Computed values

Formula	Symmetry	System	Method	Conduction-band effective mass [m_e]
ordered Sc0.25Al0.75N	R3m	(11-20) biaxial strain, ε = -2.25%	mBJ	1.65
TeO2	Ima2	+3% shear deformation between [001] and [100]	r²SCAN	0.55